Computed values

[DFT-r2SCAN] N DB with three Ga back bonds near the Al₂SiO₅/(0001) GaN interface, 1.1 Å into the GaN from interface 2, the N face, (000-1), of GaN against Al2SiO5, total charge +1, reaction: among the atoms of N-H + H on an anion, a step that breaks N-H and O-H and forms N-H and O-H (remark: one path at one site in one model; not checked against measurements): relative energy of the final state (zero = isolated neutral dangling bond + H₂ gas + hole at E_V of GaN) = -3.59 eV